Task: estimate the r2SCAN+U result for Pu2YF11 in No. 72.
Answer: highest spin moment in any atom-centred sphere 3.50 Bohr magnetons and ΔE (lowest non-altermagnetic order minus lowest altermagnetic order) -1.9 meV per magnetic atom

Task: estimate the r2SCAN result for GaIrV in No. 189.
Answer: highest spin moment in any atom-centred sphere 0.83 Bohr magnetons